Computed values

Within r2SCAN, triclinic NH4Ge3O4(BO4) (P-1, No. 2) is found to have a mean electron effective mass of 0.51 electron masses. Within r2SCAN+rVV10, monoclinic C6H8Cl4N4Pt (C2/c, No. 15) is found to have a mean electron effective mass of 2.20 electron masses. Within r2SCAN, monoclinic Sr4Nb2O9 (C2/c, No. 15) is found to have a mean electron effective mass of 2.30 electron masses. triclinic Sb5(PO4)6 (P1, No. 1) was studied in r2SCAN, where its mean electron effective mass equals 17.00 electron masses. rhombohedral SrCa8Bi6 (R-3, No. 148) was studied in r2SCAN+rVV10, where its mean electron effective mass equals 0.71 electron masses. trigonal LiGeSbF6 (P3, No. 143) was studied in r2SCAN+rVV10, where its mean electron effective mass equals 1.50 electron masses. Within r2SCAN+rVV10, orthorhombic CuInHfTe3 (Cmcm, No. 63) is found to have a mean electron effective mass of 0.34 electron masses. Within r2SCAN, orthorhombic Na3NpO4 (Fmmm, No. 69) is found to have a mean electron effective mass of 12.00 electron masses.